Computed values

BaLaAs2Se6 (space group P21/c) was studied in r2SCAN+rVV10, where its number of 5p electrons per barium atom in filled states equals 6.0, its VBM-referenced center of mass of the occupied Ba 5p partial DOS equals -12.94 eV, its number of 5d electrons per lanthanum atom in filled states equals 1.8, its number of 4f electrons per lanthanum atom in filled states equals 0.2, its VBM-referenced center of mass of the occupied La 4f partial DOS equals -1.66 eV and its number of 4s electrons per arsenic atom in filled states equals 1.8.